r2SCAN molecular dynamics run on MgO [#225], O PKA, bonded to 6 Mg, 184-atom cell at 0 K, kicked along [-0.38 0.53 1], 33° from pointing at a bonded neighbour, on a line that passes 1.1 Å from the Mg atom 1.8 Å ahead, one trajectory after a recoil of 35.7 eV finished: kinetic energy of the struck atom (at 2.71 fs) = 33.43 eV, kinetic energy of the struck atom (at 3.8 fs) = 30.82 eV, kinetic energy of the struck atom (at 5.49 fs) = 25.00 eV, kinetic energy of the struck atom (at 8.62 fs) = 18.24 eV, kinetic energy of the struck atom (at 12.32 fs) = 15.64 eV, kinetic energy of the struck atom (at 19.3 fs) = 4.76 eV